CaC8O4F4·4H2O in P21/m by r2SCAN+rVV10 → elastic constant C11 34.5 GPa, elastic constant C12 25.0 GPa, elastic constant C13 18.3 GPa, elastic constant C22 110 GPa, elastic constant C23 34.6 GPa, elastic constant C33 62.0 GPa